Simulation summary

DFT (r2SCAN) run on monoclinic GaAlF₆ in C2/m, monoclinic finished: r2SCAN-BTE phonon thermal conductivity at 300 K, maximised over all directions = 7.24 W m-1 K-1
DFT (r2SCAN) run on rhombohedral LiScTi₂O₆ in R3, rhombohedral, temperature: 300 finished: r2SCAN-BTE phonon thermal conductivity at 300 K, maximised over all directions = 5.81 W m-1 K-1, isotopically pure average lattice thermal conductivity at 300 K (r2SCAN, BTE) = 5.54 W m-1 K-1, four-phonon scattering rate of heat-carrying phonons normalized to their total rate at 300 K (Boltzmann equation, r2SCAN functional) = 8.0 %, thermal-conductivity-weighted median phonon mean free path at 300 K from r2SCAN BTE calculations = 31.9 nm, lattice thermal conductivity along the a axis at 300 K from the Boltzmann transport equation with r2SCAN = 5.81 W m-1 K-1, κ_ph(300 K) parallel to b from the Peierls–Boltzmann equation at the r²SCAN level = 5.81 W m-1 K-1